When PaLaKS4 (Imma, #74) is calculated with r²SCAN+rVV10, the cell volume per atom is 31.7 A^3/atom. When AgVOF4 (P21/c) is calculated with r²SCAN, the energy above the convex hull is 0.0 meV/atom, the E_coh per atom is 4.45 eV per atom and the ρ is 4.56 g/cm³. We ran r²SCAN on Ca3YHf2As6 (C2/m) and found that its cell volume per atom is 23.7 A^3/atom. When Al2Ir3Nb (P4/mmm, #123) is calculated with r²SCAN, the unscreened free-electron (Drude) plasma energy is 6.20 eV, the smallest principal Drude plasma energy ħω_p is 6.11 eV, the solar absorptance at zero transmittance is 45 %, the T_vis of a 10 nm film is 21 %, the width of the photon-energy range with hyperbolic dispersion is 0.00 eV and the mean imaginary dielectric constant ε₂ due to interband transitions at wavelengths of 800 to 2500 nm is 8.2. When Ni4AlGe3 (Cm) is calculated with r²SCAN, the unscreened free-electron (Drude) plasma energy is 4.94 eV, the smallest principal Drude plasma energy ħω_p is 3.73 eV, the energy of the lowest-lying plasmon is 18.50 eV, the −Re(ε)/Im(ε) at a wavelength of 633 nm is 0.05, the solar absorptance at zero transmittance is 43 % and the T_vis of a 10 nm film is 30 %. When ZnSc4Se2S (P2/m) is calculated with r²SCAN, the number of electrons in occupied 3d states per Zn atom is 9.9, the normalized first moment of the occupied Zn 3d projected density of states about E_F is -7.32 eV, the number of electrons in occupied 3d states per Sc atom is 2.0, the normalized first moment of the occupied Sc 3d projected density of states about E_F is -2.48 eV, the number of electrons in occupied 4p states per Se atom is 4.8 and the normalized first moment of the occupied Se 4p projected density of states about E_F is -4.72 eV. We ran r²SCAN+rVV10 on CdYFrS3 (Cmcm, #63) and found that its electron density-of-states effective mass is 0.46 m_e, its 300 K effective density of conduction-band states N_C is 7.8e+18 cm⁻³, its energy separation to the next conduction band is 0.15 eV, its hole effective mass m_h* is 1.6 m_e, its valence-band density-of-states effective mass is 2.6 m_e and its N_v at 300 K is 1.1e+20 cm⁻³. We ran r²SCAN+rVV10 on CuK3Cs2Sb2 (R-3m, #166) and found that its electron density-of-states effective mass is 0.25 m_e, its 300 K effective density of conduction-band states N_C is 3.1e+18 cm⁻³, its energy separation to the next conduction band is 0.49 eV, its hole effective mass m_h* is 4.1 m_e, its valence-band density-of-states effective mass is 11 m_e and its N_v at 300 K is 8.9e+20 cm⁻³. When SnAlKS4 (I-4, #82) is calculated with r²SCAN+rVV10, the cell volume per atom is 27.4 A^3/atom. When LiGeBS4 (I-4, #82) is calculated with r²SCAN shifted to the HSE06 gap, the ordinary index n_o at 589 nm (E ⊥ c) is 2.40 and the RI at 589 nm (along c) is 2.38. We ran r²SCAN+U on W4Zn3CuO16 (P2, #3) and found that its E_f is -2.00 eV per atom. We ran r²SCAN on GaPO4 (I-4) and found that its shortest P–O distance is 1.53 angstrom and its shortest Ga–O distance is 1.82 angstrom.